Calculated properties

When a freestanding (110)-oriented HfO2 thin film 8 cation layers thick, cut from the ferroelectric orthorhombic Pca2_1 phase (polar axis ∥ c, biaxial strain ε = +3%, uncapped) is calculated with r2SCAN+rVV10 (remark: not checked against measurements), the film-center polar displacement along the bulk polar direction divided by the bulk polar displacement is 96 %, the mid-film cation–anion polar displacement (in-plane magnitude) is 0.244 angstrom and the magnitude of the out-of-plane cation off-centering relative to the anions at the slab center is 0.000 angstrom.
We ran r2SCAN+rVV10 on a free-standing (111) film of 5 cation layers cut from polar orthorhombic (Pca21) ZrO2 (polar axis c, 1×2 cell, with 1 × (O²⁻ added on the positive face and O²⁻ taken off on the negative face) per 92 Å² cell) (remark: not checked against measurements) and found that its film-center polar displacement along the bulk polar direction divided by the bulk polar displacement is 105 %, its mid-film cation–anion polar displacement (in-plane magnitude) is 0.241 angstrom and its u_cation − u_anion at the slab center, projected on the normal pointing to the positive face is 0.183 angstrom.
When a freestanding (111)-oriented Hf0.5Zr0.5O2 thin film 2 cation layers thick, cut from the ferroelectric orthorhombic Pca2_1 phase (P ∥ c, alternating Hf/Zr planes, 4 H2O(ads) per face and 1 H⁺ moved (P+ face → P− face) per 45 Å²) is calculated with r2SCAN+rVV10 (remark: not checked against measurements), the film-center polar displacement along the bulk polar direction divided by the bulk polar displacement is 105 %, the mid-film cation–anion polar displacement (in-plane magnitude) is 0.240 angstrom and the u_cation − u_anion at the slab center, projected on the normal pointing to the positive face is 0.184 angstrom.